{"compound": "Nb2VMn3", "space_group": "P63/mmc, no. 194", "system": "spins parallel", "method": "r²SCAN", "remark": "doubtful", "largest on-site spin moment [Bohr magnetons]": 2.261}
{"compound": "La2TaNbN4O2", "space_group": "Pm", "method": "GGA-PBEsol", "cell volume per atom [Å^3/atom]": 13.1}
{"compound": "Au2Ag6Sb", "space_group": "Immm, no. 71", "method": "HSE", "formation enthalpy [eV per atom]": -0.01}
{"compound": "TiSeTe", "space_group": "P21/m, no. 11", "method": "rev-vdW-DF2", "electronic density of states near the Fermi level (within about 0.2 eV) [states/eV per atom]": 0.419}
{"compound": "BaRh2Bi2", "space_group": "I4/mmm, no. 139", "method": "r²SCAN", "formation enthalpy [eV per atom]": -0.47}
{"compound": "C4H8N2S2", "space_group": "C2/c, no. 15", "system": "at 4 GPa", "method": "r²SCAN+D3(BJ)", "electron band mass [mₑ]": 1.70}
{"compound": "In3Ga2N4As", "space_group": "I-4m2", "method": "PET-OMat-S (machine-learned potential)", "formation enthalpy [eV per atom]": -0.05}
{"compound": "ZrS3", "space_group": "P21/m", "system": "+4.5% shear strain between [001] and [010]", "method": "r²SCAN+D3(BJ)", "electron band mass [mₑ]": 0.78}
{"compound": "Ca2RuPtO6", "space_group": "C2/m", "method": "HSE", "net spin moment [μB/atom]": 0.20}
{"compound": "D019 Ti3In", "space_group": "P63/mmc, no. 194", "system": "+0.5% uniaxial strain along [1-100]", "method": "GGA-PBEsol", "calculated bandgap energy [eV]": 0.00}
{"compound": "La4In2O", "space_group": "I4/mmm", "method": "MACE-MPA-0 (machine-learned potential)", "cell volume per atom [Å^3/atom]": 29.5}
{"compound": "BiCrBr6", "space_group": "C2, no. 5", "method": "rVV10", "formation enthalpy [eV per atom]": -1.03}
{"compound": "Mn2RuIn", "space_group": "F-43m, no. 216", "method": "MACE-MPA-0 (machine-learned potential)", "remark": "without LO-TO splitting", "highest-frequency Γ mode without LO–TO splitting [cm^-1]": 205}
{"compound": "MnSnPb", "space_group": "Ima2, no. 46", "method": "GGA-PBEsol", "crystal density [g/cc]": 10.32, "mean distance to the closest neighbouring atom [angstrom]": 2.796, "lattice constant a [angstrom]": 5.455, "unit-cell parameter b [angstrom]": 6.708, "unit-cell parameter c [angstrom]": 6.696, "average distance from the Mn site to its 10 nearest neighbors [angstrom]": 2.824}
{"compound": "Nb2GaSi", "space_group": "P63/mmc, no. 194", "method": "MS-PBEl", "calculated bandgap energy [eV]": 0.00}
{"compound": "Ti5WMn4", "space_group": "P4/mmm, no. 123", "method": "HSE", "calculated bandgap energy [eV]": 0.00}
{"compound": "Cd4Zn2S3Te3", "space_group": "Cm, no. 8", "system": "+0.5% biaxial strain in the (001) plane", "method": "HSE", "distance from S to its farthest first-shell neighbor [angstrom]": 2.601, "strain along the (001) plane normal [%]": -0.387}
{"compound": "Cu8SF6", "space_group": "R-3, no. 148", "method": "PBEsol+D3(BJ)", "calculated bandgap energy [eV]": 0.00}
{"compound": "Fe4Pt5Ni", "space_group": "P4/mmm, no. 123", "method": "EAM (force field)", "elastic modulus C44 [GPa]": 87.68, "polycrystalline Poisson's ratio ν (Hill average)": 0.378, "longitudinal sound speed in the polycrystalline material [km/s]": 4.207, "transverse acoustic velocity v_T in polycrystalline form [km/s]": 1.866, "Debye temperature Θ_D from the average sound velocity [K]": 268.1}
{"compound": "SrSi4O9", "space_group": "C2", "method": "AM05", "calculated bandgap energy [eV]": 4.92}
{"compound": "LiIrSn2O6", "space_group": "R3, no. 146", "system": "on the lattice of LiIrPb2O6", "method": "HSE", "calculated minimum direct energy gap [eV]": 1.199}
{"compound": "CsRb2BiO4", "space_group": "I-42m, no. 121", "method": "HSE", "formation enthalpy [eV per atom]": -1.23}
{"compound": "monoclinic benzene (C6H6)", "space_group": "P21/c, no. 14", "system": "at 0.5 GPa", "method": "HSE06+D3", "remark": "without LO-TO splitting", "highest-frequency Γ mode without LO–TO splitting [cm^-1]": 3219}
{"compound": "CdZnSe2", "space_group": "P3m1, no. 156", "system": "-3.6% biaxial strain in the (0001) plane", "method": "GGA-PBEsol", "lattice constant a [angstrom]": 3.980, "unit-cell parameter c [angstrom]": 7.024, "crystal density [g/cc]": 5.787, "mean distance to the closest neighbouring atom [angstrom]": 2.466, "minimum distance from Zn to its nearest neighbors [angstrom]": 2.423, "distance from Zn to its farthest first-shell neighbor [angstrom]": 2.443}
{"compound": "Ti2NbMoSe8", "space_group": "Cm", "system": "+1% biaxial strain in the (100) plane", "method": "r²SCAN+rVV10", "electronic density of states near the Fermi level (within about 0.4 eV) [states/eV per atom]": 0.396, "electron spin polarization in an energy window around E_F [%]": 7.20, "largest on-site spin moment [Bohr magnetons]": 0.942}
{"compound": "Cu2MgGeS2Se2", "space_group": "C2, no. 5", "method": "r²SCAN", "formation enthalpy [eV per atom]": -0.66}
{"compound": "CaAg2GeS4", "space_group": "I-42m", "system": "-1% uniaxial strain along [001]", "method": "r²SCAN", "ΔE vs. the undeformed cell [meV atom⁻¹]": 0.431, "applied uniaxial stress (σ > 0 for tension) [GPa]": -0.555}
{"compound": "La2Pd2Cu", "space_group": "C2/m, no. 12", "method": "GGA-PBEsol", "lowest optical-branch frequency at the BZ center (negative for an imaginary mode) [cm^-1]": 40.17}
{"compound": "CsH3Cd2S2O10", "space_group": "C2/m, no. 12", "system": "on the lattice of CsH3Cu2S2O10", "method": "GGA-PBEsol", "modulus of rigidity (Hill average) [GPa]": 17.39, "E_Hill [GPa]": 44.31, "polycrystalline Poisson's ratio ν (Hill average)": 0.274, "longitudinal sound speed in the polycrystalline material [km/s]": 3.608, "transverse acoustic velocity v_T in polycrystalline form [km/s]": 2.013}
{"compound": "Hf2NbGe2", "space_group": "P4/mbm, no. 127", "method": "HSE", "cell volume per atom [Å^3/atom]": 18.0}
{"compound": "Zr3NbAl2C2", "space_group": "P3m1", "method": "DFT-LDA", "remark": "doubtful: it includes the strain energy of another functional's geometry", "formation enthalpy [eV per atom]": -0.69}
{"compound": "Sr2UZnO6", "space_group": "Fm-3m, no. 225", "method": "r²SCAN", "polycrystalline Poisson's ratio ν (Hill average)": 0.327, "longitudinal sound speed in the polycrystalline material [km/s]": 5.387, "transverse acoustic velocity v_T in polycrystalline form [km/s]": 2.733, "Debye temperature Θ_D from the average sound velocity [K]": 378.3}